DFT results

When NbIrGe (space group Pnma) is calculated with DFT (r2SCAN), the net moment is 0.0 μB/atom. We ran DFT (r2SCAN) on Ni5Be (space group P2/m) (remark: the magnetic order is undecided) and found that its net moment is 0.5 μB/atom. We ran DFT (r2SCAN) on Ba3CaTb8Pd4O20 (space group I4/m) (remark: 4f moments left out) and found that its net moment is 0.0 μB/atom. We ran DFT (r2SCAN) on RbNbB2O6 (space group Cm) and found that its net moment is 0.0 μB/atom. We ran r2SCAN+D4 on Zn2SiSb2I2 (space group P-4m2) and found that its net moment is 0.0 μB/atom. When Rb2TeI6 (space group Fm-3m) is calculated with r2SCAN+rVV10, the net moment is 0.0 μB/atom. When Pd4PtSnP (space group Pmma) is calculated with DFT (r2SCAN), the net moment is 0.0 μB/atom. When BaSiN2 (space group Cmce) is calculated with DFT (r2SCAN), the net moment is 0.0 μB/atom. When CsCl-type TiBe is calculated with r2SCAN+rVV10, the net moment is 0.0 μB/atom. We ran DFT (r2SCAN) on Pd4Zn (space group I4/m) (remark: the magnetic order is undecided) and found that its net moment is 0.1 μB/atom. We ran DFT (r2SCAN) on CsLiWO4 (space group P2_1/c) and found that its net moment is 0.0 μB/atom. We ran r2SCAN+rVV10 on ZrCu2Zn (space group Fm-3m) and found that its net moment is 0.0 μB/atom. When SrCCl (space group P-3m1) is calculated with r2SCAN+rVV10, the net moment is 0.0 μB/atom. We ran r2SCAN+rVV10 on Na2PtGa (space group F-43m) and found that its net moment is 0.0 μB/atom. When LiMgN (space group Fddd) is calculated with r2SCAN+rVV10, the net moment is 0.0 μB/atom. When SrZrN2 (space group R-3m) is calculated with r2SCAN+rVV10, the net moment is 0.0 μB/atom. We ran r2SCAN+rVV10 on CoTh2N3 (space group Immm) and found that its net moment is 0.0 μB/atom. When PbSnF8 (space group P4/mmm) is calculated with r2SCAN+rVV10, the net moment is 0.0 μB/atom. When GdY2Zn3 (space group P4/mmm) is calculated with DFT (r2SCAN), the net moment is 1.3 μB/atom. When GaAlF6 (space group R-3) is calculated with DFT (r2SCAN), the net moment is 0.0 μB/atom. We ran HSE06+D3 on BiBr3 (space group C2/m) and found that its net moment is 0.0 μB/atom. We ran r2SCAN+rVV10 on InAsO4 (space group P2_1/c) and found that its net moment is 0.0 μB/atom. When Ag2WTe4 (space group I-42m) is calculated with r2SCAN+rVV10, the net moment is 0.0 μB/atom. When ZnF2 (space group P-3m1) is calculated with r2SCAN+rVV10, the net moment is 0.0 μB/atom.